First-principles data

NbRh [Pmma] by r2SCAN meta-GGA (remark: not checked against measurements; the lattice has imaginary phonons at 295 K in one or more functionals) => share of the projected density of states at the Fermi level (Nb s orbitals) 5 %, share of the projected density of states at the Fermi level (Nb p orbitals) 2 %, share of the projected density of states at the Fermi level (Nb d orbitals) 61 %, share of the projected density of states at the Fermi level (Rh s orbitals) 3 %, share of the projected density of states at the Fermi level (Rh p orbitals) 3 %, share of the projected density of states at the Fermi level (Rh d orbitals) 26 %
dissociation of an isolated N2H2 molecule into N2H and H⁻ upon capture of a free electron, parent molecule: diazene by ωB97M-V//ωB97X-D3(BJ) (remark: not checked against measurements) => thermochemical threshold energy at 0 K 1.87 eV